Computed values

compound	symmetry	theory	calculated E_g^SOC [eV]	lab value
Hf₃CoB₇	#63	DFT-r2SCAN	0.00	-
Sr3Ir2Sn2	Pbcm	DFT-r2SCAN	0.00	-
In3Bi	I4/mmm	DFT-HSE06	0.00	-
GeTeSe	#12	DFT-HSE06	0.00	-
Ir2AuB2	I4/mmm	DFT-r2SCAN	0.00	-
FeB-type hafnium monosilicide	-	DFT-HSE06	0.00	-
SrIrZn₂Ga	#123	DFT-r2SCAN	0.00	-
Ta₂NbSb	#40	DFT-r2SCAN	0.00	-
SnTe	P63/mmc	DFT-HSE06	0.00	SnTe (rock-salt, Fm-3m): band gap = 0.3 eV (0 K, direct)
Gd₃Mg₃HgGa₂	#189	DFT-r2SCAN	0.00	-
NiSn₄	#123	DFT-r2SCAN	0.00	-
Sr₃Au₂P₄	#12	DFT-HSE06	0.00	-
La₂SnTe	#15	r²SCAN+rVV10	0.00	-
K6TaAs4	P63mc	r²SCAN+rVV10	0.00	-
Mg₈RuPt₂	#71	DFT-r2SCAN	0.00	-
Au₃As	#59	DFT-r2SCAN	0.00	-